Calculated properties

[DD-RSH-CAM] cristobalite-like GeSe2 [I-42d], Sr on Ge's site: nearest-neighbour distance dNN of Sr (neighbour: Se), charge +4 = 3.03 Å, distance of the Sr atom from the lattice site, charge +4 = 2.42 Å, nearest-neighbour distance dNN of Sr (neighbour: Se), charge +2 = 2.89 Å, distance of the Sr atom from the lattice site, charge +2 = 2.07 Å, nearest-neighbour distance dNN of Sr (neighbour: Se), charge 0 = 2.83 Å, distance of the Sr atom from the lattice site, charge 0 = 2.54 Å